Computed values

Compound & Space group & System & Theory & Result & measured \\
\hline
LaPtSi & Fdd2 & - & DFT-HSE06 & calculated band gap 0.0 eV & LaPtSi (tI12, I41md): band gap 0 eV (a metal, no gap) \\
tetragonal Ni2TiSi2 & I4/mmm, tetragonal & - & RPA@r2SCAN & formation energy -0.5 eV/atom & - \\
AgAuSn8 & C222 & -1% biaxial strain in the (100) plane & DFT-PBEsol & volume 25 Å³/atom & - \\
tetragonal AgRaSF & P4/nmm, tetragonal & - & DFT-HSE06 & lattice constant a 4.341 Å; lattice constant c 9.552 Å; density 7.104 g/cm³; mean distance to the nearest neighbour 2.703 Å & - \\